Computed values

formula & symmetry & system & method & remark & result \\
\hline
InGaAl2O6 & R-3 & neutral In vacancy, 40-atom cell & DFT-PBEsol & - & net spin moment of the cell 3 μB; largest spin moment on one atom 0.270 μB \\
Ga4Al3As6Sb & Cm & neutral As-on-Al antisite (site 1 of 3), 56-atom cell & DFT (r2SCAN) & - & net spin moment of the cell 0.063 μB; largest spin moment on one atom 0.009 μB \\
MoS2Cl3 & P21/c & neutral Cl vacancy (site 2 of 3), 24-atom cell & r2SCAN+D3(BJ) & - & net spin moment of the cell 1 μB; largest spin moment on one atom 0.807 μB \\
PbC4O4 & I41/amd & neutral C vacancy (2-fold site), 36-atom cell & r2SCAN+rVV10 & - & net spin moment of the cell 2 μB; largest spin moment on one atom 0.685 μB \\
LaCo & P63/mmc & neutral La vacancy, 32-atom cell & DFT-PBEsol & doubtful & net spin moment of the cell 7.337 μB \\
B-Ta2O5 & C2/c & Mo substituting for Ta, 12.5% Mo & DFT (r2SCAN) & - & net spin moment of the cell 1 μB; largest spin moment on one atom 0.801 μB \\
chalcopyrite CdGeP2 & I-42d & V substituting for Cd, 10% V & DFT (LDA) & - & net spin moment of the cell 3 μB; largest spin moment on one atom 2.695 μB \\
alpha-WO$_{3}$ & P4/ncc & Au$_{W}$ center, on 1 of 8 sublattice sites & HLE16 & doubtful: the moment doesn't fit the electron count, so bands are partly filled on this k-mesh & net spin moment of the cell 1.116 μB; largest spin moment on one atom 0.829 μB \\
SnGe$_{2}$Si$_{13}$ & P$\bar{4}$2m & In$_{Ge}$ center (site 1 of 2), on 1 of 4 sublattice sites & DD-PBE0 & doubtful & net spin moment of the cell 0.500 μB; largest spin moment on one atom 0.044 μB \\
TaCl$_{3}$Br & Immm & Se$_{Br}$ center, on 1 of 8 sublattice sites & DFT-PBEsol & - & net spin moment of the cell 1 μB; largest spin moment on one atom 0.473 μB \\
rock-salt CaO & Fm-3m & Au substituting for Ca, 1 in 16 & TM & - & net spin moment of the cell 1 μB; largest spin moment on one atom 0.385 μB \\
LiH$_{3}$NI & P2$_{1}$ & V$_{H}^{0}$ center (site 2 of 3), periodic cell with 48 atoms & rVV10 & - & net spin moment of the cell 1 μB; largest spin moment on one atom 0.286 μB \\
sphalerite (ZnS) & - & Pt$_{Zn}$ center, on 1 of 16 sublattice sites & vdW-DF-C09 & - & net spin moment of the cell 2 μB; largest spin moment on one atom 0.902 μB \\
PbKP & P6$_{3}$mc & C$_{P}$ center, 25% C substitution & DFT (LDA) & doubtful & net spin moment of the cell 0.225 μB; largest spin moment on one atom 0.052 μB \\
Mn$_{3}$Ni$_{2}$O$_{8}$ & C2/m & Cu$_{Ni}$ center, on 1 of 8 sublattice sites & DFT (r2SCAN) & - & net spin moment of the cell 21 μB; largest spin moment on one atom 2.609 μB \\
cubic FeBaO$_{3}$ & - & Cs$_{Ba}$ center, on 1 of 8 sublattice sites & DFT (r2SCAN) & - & net spin moment of the cell 31 μB; largest spin moment on one atom 3.323 μB \\
Al$_{5}$GaSc$_{2}$N$_{8}$ & Cm & V$_{Al}^{0}$ center (site 3 of 4), periodic cell with 32 atoms & DFT-PBEsol & - & net spin moment of the cell 1 μB; largest spin moment on one atom 0.476 μB \\
Cr$_{2}$K$_{2}$O$_{7}$ & C2/c & V$_{O}^{0}$ center (site 4 of 4), periodic cell with 44 atoms & DFT-PBEsol & doubtful: the cell isn't fully relaxed & net spin moment of the cell 2 μB; largest spin moment on one atom 1.305 μB \\
ZnCdSiO$_{4}$ & Cm & V$_{Zn}^{0}$ center (6-fold site), periodic cell with 28 atoms & DFT-PBEsol & - & net spin moment of the cell 1.999 μB; largest spin moment on one atom 0.401 μB \\
RuScSr$_{2}$O$_{6}$ & C2/m & V$_{Sr}^{0}$ center, periodic cell with 30 atoms & TASK & not the ground state & net spin moment of the cell 7 μB; largest spin moment on one atom 1.749 μB \\
Ta$_{2}$SrBa$_{3}$O$_{9}$ & P$\bar{3}$m1 & C$_{O}$ center (6-fold site), 11.1% C substitution & DFT-PBEsol & - & net spin moment of the cell 2 μB \\
VMgO$_{3}$ & Cmcm & Sb$_{Mg}$ center, on 1 of 6 sublattice sites & r2SCAN+rVV10 & - & net spin moment of the cell 7 μB; largest spin moment on one atom 1.500 μB \\
Sr2FeNbO6 & P21/c & neutral Sr-on-Nb antisite, 40-atom cell & DFT-PBEsol & not the ground state & net spin moment of the cell 14.93 μB \\
FeSi-type AlPt & - & Mn$_{Pt}$ center, 3.12% Mn substitution & DFT (r2SCAN) & doubtful & net spin moment of the cell 4.2 μB \\